* monoclinic Cu$_{2}$HgSiSe$_{2}$S$_{2}$ (C2, no. 5): r2SCAN+rVV10 magnetization M 0.00 μB/atom
* rock-salt NbC (Fm-3m): the RPA on the bulk modulus (on r2SCAN's orbitals) RPA bulk modulus 311 GPa; vs observed: bulk modulus = 296 GPa